Relaxed structures from a DFT study of a free-standing (011) film of 8 cation layers cut from polar orthorhombic (Pca21) ZrO2; polar axis c, with 3 HCl taken up on each face per 38 Å² cell

They can include metastable forms, forms that only their symmetry keeps from distorting, and reference structures, such as a clean host or a free molecule. Many lattices were held, and may come from another functional. Learned potentials proposed many of the starting structures, and made any amorphous part.

A film (6 Cl, 6 H, 32 O and 16 Zr atoms), relaxed in r2SCAN+rVV10:
60
Lattice="5.2732 0 0 0 7.1749 0 0 0 31.9" pbc="T T F"
H 3.742 2.258 7.024
O 3.097 1.716 7.504
H 2.237 2.185 7.467
Cl 0.496 3.42 7.631
Cl 0.409 6.858 7.662
H 3.576 1.663 8.757
Cl 3.389 4.746 9.463
O 4.064 1.617 9.745
O 1.418 1.637 10.002
Zr 0.205 7.155 10
Zr 0.285 3.329 10.113
O 0.812 5.252 10.445
Zr 2.852 1.641 11.568
O 4.047 6.92 11.561
O 4.441 3.019 11.83
O 1.427 0.035 11.872
O 1.736 3.367 11.93
Zr 2.433 5.387 11.859
O 3.729 5.127 13.448
O 1.109 5.332 13.541
Zr 5.088 7.042 13.511
O 3.381 1.207 13.573
Zr 0.076 3.512 13.647
O 0.741 1.588 13.986
O 4.112 3.335 15.264
Zr 2.488 1.72 15.398
O 1.477 3.565 15.352
Zr 2.745 5.219 15.366
O 4.463 6.575 15.407
O 1.799 6.949 15.717
O 3.735 1.522 17.051
O 1.115 1.761 17.132
Zr 5.131 3.418 17.169
O 3.419 4.774 17.243
Zr 0.094 7.126 17.199
O 0.799 5.172 17.514
O 4.094 6.912 18.857
O 1.446 7.168 18.942
Zr 2.748 1.632 18.99
O 4.488 2.903 19.04
Zr 2.481 5.341 19.02
O 1.78 3.381 19.274
O 3.817 5.023 20.626
O 1.174 5.415 20.742
Zr 5.129 7.038 20.709
Zr 0.167 3.529 20.809
O 3.372 1.149 20.892
O 0.789 1.541 21.133
O 1.678 3.535 22.222
Zr 2.798 5.151 22.518
O 4.195 3.256 22.583
O 4.489 6.422 22.598
Zr 2.456 1.753 22.76
O 1.721 6.901 22.939
H 4.789 3.088 23.38
H 4.515 6.952 23.436
H 1.485 6.858 23.883
Cl 0.908 2.344 24.594
Cl 3.615 0.975 24.771
Cl 2.991 4.873 24.876

A film (6 Cl, 6 H, 32 O and 16 Zr atoms), relaxed in r2SCAN+rVV10:
60
Lattice="5.2732 0 0 0 7.1749 0 0 0 31.4" pbc="T T F"
H 2.352 0.784 7.018
O 2.992 1.564 7.016
H 2.351 2.343 7.019
Cl 0.686 3.423 7.097
Cl 0.692 6.871 7.1
H 3.492 1.563 7.919
Cl 3.612 5.139 8.779
O 4.193 1.56 9.307
O 1.492 1.566 9.441
Zr 0.322 3.256 9.546
Zr 0.324 7.047 9.545
O 1.006 5.151 9.84
Zr 2.944 1.564 10.979
O 4.266 3.414 11.165
O 4.26 6.876 11.161
O 1.671 3.238 11.309
Zr 2.587 5.154 11.284
O 1.669 7.067 11.301
O 1.052 5.159 12.923
O 3.623 1.552 12.959
Zr 5.25 6.954 13.048
Zr 5.263 3.349 13.051
O 3.678 5.143 13.052
O 0.909 1.558 13.244
Zr 2.587 1.575 14.779
O 4.191 3.327 14.815
O 1.562 3.409 14.793
Zr 2.625 5.152 14.831
O 1.567 6.906 14.838
O 4.2 6.942 14.819
O 0.991 1.6 16.575
O 3.591 1.55 16.606
Zr 5.211 3.342 16.619
O 0.991 5.143 16.64
O 3.662 5.108 16.623
Zr 5.263 6.984 16.603
O 1.566 6.973 18.311
O 4.257 3.176 18.45
Zr 2.606 5.231 18.362
O 4.188 6.979 18.394
Zr 2.634 1.585 18.496
O 1.614 3.425 18.46
O 0.875 1.57 19.998
O 3.813 5.091 20.088
Zr 0.137 3.485 20.161
O 1.162 5.327 20.211
Zr 5.199 7.026 20.186
O 3.512 1.297 20.401
O 1.783 3.379 21.541
Zr 2.683 5.162 21.828
O 4.299 3.371 22.077
O 4.384 6.472 22.094
O 1.655 7.08 22.072
Zr 2.722 1.773 22.299
H 4.933 3.253 22.844
H 1.205 7.013 22.932
H 4.409 6.872 22.998
Cl 0.957 2.231 23.967
Cl 2.538 5.015 24.21
Cl 3.639 0.928 24.384

A film (6 Cl, 6 H, 32 O and 16 Zr atoms), relaxed in r2SCAN+rVV10:
60
Lattice="5.2732 0 0 0 7.1749 0 0 0 31.7" pbc="T T F"
Cl 4.268 0.001 6.984
Cl 0.525 3.677 7.122
H 1.395 5.723 7.342
H 2.501 6.879 7.459
O 1.588 6.591 7.755
H 3.594 1.804 8.303
Cl 3.287 4.593 9.011
O 4.04 1.789 9.165
Zr 0.17 0.048 9.27
O 1.386 1.677 9.374
Zr 0.286 3.409 9.566
O 0.68 5.344 9.933
O 3.98 7.013 10.867
Zr 2.794 1.704 11.014
O 1.346 0.137 11.276
O 4.469 2.947 11.3
Zr 2.382 5.514 11.275
O 1.712 3.444 11.369
O 3.74 5.202 12.8
Zr 5.052 7.119 12.882
O 3.304 1.175 12.988
O 1.118 5.431 12.966
Zr 0.083 3.599 13.054
O 0.697 1.651 13.434
O 4.062 3.386 14.635
Zr 2.449 1.771 14.821
O 1.457 3.644 14.758
Zr 2.754 5.31 14.762
O 4.499 6.599 14.803
O 1.796 7.008 15.166
O 3.743 1.52 16.456
O 1.098 1.827 16.532
Zr 5.123 3.498 16.494
O 3.413 4.9 16.637
Zr 0.115 7.147 16.65
O 0.81 5.2 16.944
O 1.567 0.01 18.261
O 4.44 3.108 18.319
Zr 2.783 1.686 18.362
O 4.132 6.937 18.421
Zr 2.447 5.307 18.478
O 1.707 3.353 18.725
O 1.074 5.418 20.131
O 3.674 1.766 20.223
Zr 0.033 3.324 20.211
O 3.786 4.898 20.189
Zr 4.973 6.943 20.3
O 0.964 1.328 20.585
O 1.608 3.457 21.57
O 3.41 6.94 21.621
Zr 2.729 5.021 22.014
Zr 2.467 1.61 22.063
O 4.112 3.243 22.218
Cl 0.831 6.551 22.88
H 4.693 3.173 23.011
O 3.57 1.007 23.928
H 3.713 0.048 24.109
Cl 1.156 2.45 24.143
Cl 3.448 5.175 24.372
H 3.155 1.39 24.716

A film (6 Cl, 6 H, 32 O and 16 Zr atoms), relaxed in r2SCAN+rVV10:
60
Lattice="5.2732 0 0 0 7.1749 0 0 0 32.1" pbc="T T F"
Cl 0.918 0.647 7.009
H 0.62 1.996 7.161
Cl 0.22 3.704 7.482
Cl 3.578 6.489 8.135
H 3.48 1.822 8.71
H 3.398 4.921 9.21
O 4.028 1.817 9.507
Zr 0.191 0.084 9.68
O 1.353 1.79 9.755
Zr 0.2 3.478 10.014
O 0.943 5.386 9.992
O 3.533 4.42 10.053
O 4.067 7.04 11.238
Zr 2.789 1.739 11.373
O 1.39 0.126 11.568
Zr 2.472 5.5 11.583
O 4.528 2.821 11.752
O 1.691 3.486 11.757
O 3.816 5.185 13.125
Zr 5.096 7.142 13.244
O 1.187 5.467 13.309
O 3.292 1.119 13.357
Zr 0.141 3.63 13.448
O 0.736 1.653 13.813
O 4.082 3.379 14.995
O 1.483 3.66 15.125
Zr 2.796 5.322 15.093
Zr 2.474 1.765 15.186
O 4.539 6.585 15.155
O 1.829 6.998 15.56
O 3.767 1.513 16.822
O 1.117 1.832 16.895
Zr 5.13 3.495 16.867
O 3.408 4.899 16.985
Zr 0.136 7.142 17.022
O 0.8 5.194 17.341
O 1.583 0.007 18.623
Zr 2.792 1.682 18.723
O 4.429 3.123 18.686
Zr 2.455 5.296 18.84
O 4.144 6.933 18.79
O 1.705 3.343 19.099
O 1.084 5.42 20.501
O 3.676 1.764 20.588
Zr 0.031 3.318 20.583
O 3.79 4.896 20.562
Zr 4.97 6.938 20.677
O 0.961 1.323 20.959
O 1.595 3.454 21.947
O 3.4 6.942 21.992
Zr 2.461 1.609 22.437
Zr 2.717 5.022 22.375
O 4.1 3.237 22.588
Cl 0.814 6.54 23.247
H 4.678 3.169 23.382
O 3.554 0.999 24.306
H 3.695 0.039 24.483
Cl 1.137 2.433 24.514
Cl 3.424 5.168 24.737
H 3.129 1.377 25.091

A film (6 Cl, 6 H, 32 O and 16 Zr atoms), relaxed in r2SCAN+rVV10:
60
Lattice="5.2732 0 0 0 7.1749 0 0 0 32.1" pbc="T T F"
H 3.863 2.406 7.002
O 3.177 1.841 7.417
H 2.293 2.306 7.4
Cl 0.588 3.427 7.427
Cl 0.519 6.961 7.491
H 3.526 1.711 8.44
Cl 3.538 5.031 9.177
O 4.135 1.637 9.676
O 1.449 1.66 9.818
Zr 0.287 3.355 9.95
Zr 0.281 7.141 9.872
O 0.954 5.242 10.21
Zr 2.896 1.64 11.364
O 4.199 6.933 11.505
O 4.269 3.431 11.574
O 1.653 3.325 11.699
Zr 2.543 5.258 11.672
O 1.616 7.152 11.676
O 3.581 1.59 13.342
O 1.011 5.243 13.285
Zr 5.259 3.42 13.444
O 3.649 5.211 13.426
Zr 5.194 7.018 13.4
O 0.883 1.611 13.646
O 1.555 3.49 15.14
Zr 2.548 1.621 15.154
O 4.156 3.392 15.205
Zr 2.638 5.233 15.24
O 4.198 7.01 15.186
O 1.537 6.949 15.275
O 0.994 1.687 16.922
O 3.637 1.544 16.994
Zr 5.19 3.407 16.977
O 3.646 5.286 17.006
Zr 5.256 7.004 17.021
O 1.012 5.136 17.104
O 1.597 7.06 18.561
O 4.126 3.431 18.696
Zr 2.637 1.62 18.775
Zr 2.524 5.216 18.828
O 4.153 6.962 18.888
O 1.471 3.339 18.987
O 1.098 5.447 20.525
O 3.682 1.825 20.578
Zr 5.223 3.358 20.567
O 3.768 4.949 20.649
Zr 4.968 6.961 20.73
O 1.005 1.343 20.841
O 1.52 3.469 21.923
O 3.356 6.998 22.012
Zr 2.436 1.661 22.437
Zr 2.619 5.074 22.373
O 4.015 3.268 22.615
Cl 0.765 6.653 23.266
H 4.589 3.211 23.411
O 3.507 1.059 24.32
H 3.625 0.095 24.498
Cl 1.106 2.522 24.512
Cl 3.362 5.24 24.732
H 3.079 1.447 25.098

A film (6 Cl, 6 H, 32 O and 16 Zr atoms), relaxed in r2SCAN+rVV10:
60
Lattice="5.2732 0 0 0 7.1749 0 0 0 31.8" pbc="T T F"
H 2.403 0.916 7.001
O 3.044 1.695 6.996
H 2.404 2.475 7
Cl 0.738 3.556 7.083
Cl 0.745 7.003 7.089
H 3.546 1.694 7.898
Cl 3.663 5.272 8.767
O 4.242 1.692 9.289
O 1.541 1.7 9.423
Zr 0.373 0.002 9.536
Zr 0.37 3.388 9.531
O 1.057 5.28 9.825
Zr 2.989 1.692 10.955
O 4.314 3.545 11.153
O 4.312 7.011 11.151
O 1.724 0.022 11.278
O 1.72 3.368 11.297
Zr 2.636 5.286 11.271
O 3.663 1.678 12.945
O 1.09 5.292 12.907
Zr 0.038 3.486 13.035
O 3.718 5.285 13.042
Zr 0.008 7.081 13.06
O 0.952 1.688 13.227
Zr 2.618 1.691 14.734
O 1.603 3.532 14.776
O 4.223 3.469 14.796
Zr 2.661 5.291 14.826
O 1.6 7.037 14.826
O 4.243 7.082 14.824
O 1.018 1.735 16.588
O 3.651 1.684 16.587
Zr 5.229 3.483 16.589
O 1.017 5.238 16.631
O 3.668 5.287 16.614
Zr 0.006 7.075 16.67
O 1.667 7.081 18.19
Zr 2.604 1.691 18.339
O 4.181 3.485 18.378
Zr 2.598 5.29 18.395
O 1.537 3.487 18.501
O 4.235 7.059 18.459
O 0.884 1.598 20.131
Zr 5.27 3.518 20.14
O 0.925 5.41 20.111
O 3.557 1.713 20.233
O 3.607 5.212 20.287
Zr 4.927 7.082 20.441
O 1.587 3.512 21.599
Zr 2.256 1.622 21.85
Zr 2.27 5.403 21.932
O 1.102 7.091 21.981
O 3.688 7.086 22.127
Cl 4.272 3.335 22.628
H 4.291 7.156 23.361
Cl 2.031 5.24 24.316
O 4.641 0.11 24.386
H 0.252 0.574 24.405
Cl 1.955 1.7 24.37
H 3.956 0.674 24.804
